Simulation summary

PBE predicts that Ni2PI (Cm) has an electronic DOS in a window of about ±0.2 eV centered on the Fermi energy of 0.667 states/eV per atom and a ⟨vF⟩ of 3.616 10⁵ m/s.
PBEsol predicts that Fe5Pt2Ni3 (P2/m, no. 10) (at 12 GPa) has an electronic DOS in a window of about ±0.2 eV centered on the Fermi energy of 0.659 states/eV per atom, an electron spin polarization in an energy window around EF of -27.30 % and a maximum atom-resolved spin moment of 2.583 μB.
PBEsol predicts that Fe3Co5 (Amm2, no. 38) has an electronic DOS in a window of about ±0.2 eV centered on the Fermi energy of 1.163 states/eV per atom and a maximum atom-resolved spin moment of 2.469 μB.
PBE+D3 gives Pb3GeSn2 (Imm2, no. 44) an electronic DOS in a window of about ±0.2 eV centered on the Fermi energy of 0.211 states/eV per atom.
PBEsol predicts that NaTl-type LiCd (Fd-3m, no. 227) has an electronic DOS in a window of about ±0.2 eV centered on the Fermi energy of 0.323 states/eV per atom, a ⟨vF⟩ of 10.42 10⁵ m/s, a directionally averaged bare plasma frequency of 7.369 eV and a directionally averaged resistivity–mean free path product of 9.937 10⁻¹⁶ Ω m².
PBE predicts that W2GeSi3 (Amm2) (-2% uniaxial strain along [100]) (remark: doubtful: the k-mesh, or the interpolation on it, may be too coarse) has an electronic DOS in a window of about ±0.2 eV centered on the Fermi energy of 0.136 states/eV per atom.
vdW-DF-cx predicts that YHg (Pm-3m, no. 221) (-2% biaxial strain in the (001) plane) has an electronic DOS in a window of about ±0.2 eV centered on the Fermi energy of 1.151 states/eV per atom, a ⟨vF⟩ of 3.145 10⁵ m/s, an energy relative to the unstrained structure of 4.143 meV per atom and a mean in-plane stress σ∥ (positive = tensile) of -1.089 GPa.
LAK gives Ta2Nb3C5 (R-3m) (on the lattice of Ta2Nb3N5) an electronic DOS in a window of about ±0.2 eV centered on the Fermi energy of 0.335 states/eV per atom.
r2SCAN gives WVS2Se2 (P-6m2) an electronic DOS in a window of about ±0.2 eV centered on the Fermi energy of 0.278 states/eV per atom, an electron spin polarization in an energy window around EF of -46.48 % and a maximum atom-resolved spin moment of 0.964 μB.
PBEsol gives TiVWN3 (P3m1) an electronic DOS in a window of about ±0.2 eV centered on the Fermi energy of 0.506 states/eV per atom.
PBEsol predicts that GdYPt2Pb2 (R3m, no. 160) has an electronic DOS in a window of about ±0.2 eV centered on the Fermi energy of 1.094 states/eV per atom, an electron spin polarization in an energy window around EF of -11.54 % and a maximum atom-resolved spin moment of 6.853 μB.
optB88-vdW gives CdHgCu2S4 (P3m1, no. 156) an electronic DOS in a window of about ±0.2 eV centered on the Fermi energy of 0.591 states/eV per atom.
WC gives CaCuS2 (P4/mmm) (remark: doubtful) an electronic DOS in a window of about ±0.2 eV centered on the Fermi energy of 0.298 states/eV per atom and a ⟨vF⟩ of 6.316 10⁵ m/s.
PBE gives RuNiGe2 (P21) (-3% biaxial strain in the (010) plane) (remark: doubtful) an electronic DOS in a window of about ±0.2 eV centered on the Fermi energy of 0.172 states/eV per atom.
PBE gives MgPb (Pmma, no. 51) (+2% uniaxial strain along [010], other dimensions held) (remark: doubtful: the cell may not be fully relaxed) an electronic DOS in a window of about ±0.2 eV centered on the Fermi energy of 0.433 states/eV per atom, a ⟨vF⟩ of 11.28 10⁵ m/s, an energy relative to the unstrained structure of 3.283 meV per atom and a uniaxial stress σ (positive in tension) of 0.831 GPa.
PW91 predicts that rhombohedral Ni3C has an electronic DOS in a window of about ±0.2 eV centered on the Fermi energy of 0.672 states/eV per atom.